Simulation summary

Ti2Si3C5 (R3m), (0001) biaxial strain, ε∥ = +2.4%, ε⊥ = 0 by PET-OMat-S (machine-learned potential) -> energy difference ΔE with respect to the unstrained lattice 17.73 meV/atom, average in-plane normal stress (+ tensile, − compressive) 9.673 GPa
chalcopyrite magnesium silicon arsenide (I-42d) by PET-OMat-S (machine-learned potential) -> lowest ω_opt(Γ) (< 0 if imaginary) 76.32 1/cm